DFT results

compound & symmetry & system & method & remark & result \\
\hline
Si-I & - & Al on a lattice site complexed with Cr in an interstitial position, N↑ − N↓ equivalent to 4 μB at q = +1 and 5 μB at q = 0 & HISS & - & mass-weighted displacement ΔQ between the charge states (+1/0) 1.07 amu^½ Å; largest displacement of an atom between the charge states (+1/0) 0.07 Å \\
4H-SiC & P63mc & vacancy of C next to interstitial H, on the hexagonal site of C, net spin 0 μB at charge +3 and 1 μB at charge +2, in a metastable form at charge +3 & HISS & one charge is never the lowest (negative U) & mass-weighted displacement ΔQ between the charge states (+3/+2) 1.56 amu^½ Å; largest displacement of an atom between the charge states (+3/+2) 0.77 Å \\
quartz (SiO2) & P3221 & Ga on the Si site complexed with Zr on the Si site, N↑ − N↓ equivalent to 1 μB at q = 0 and 0 μB at q = -1 & hybrid DFT (HSE06) & the pair isn't bound at some charges & mass-weighted displacement ΔQ between the charge states (0/-1) 3.99 amu^½ Å; largest displacement of an atom between the charge states (0/-1) 0.40 Å \\